| Formula | Space group | System | Theory | (+1/0) level relative to the valence band maximum [eV] | (+1/0) level's depth below the conduction band minimum [eV] |
|---|---|---|---|---|---|
| IGZO | P2/m | F-Sn pair (F_i–Sn_Ga), ordered alloy | HSE06 | 0.59 | 2.39 |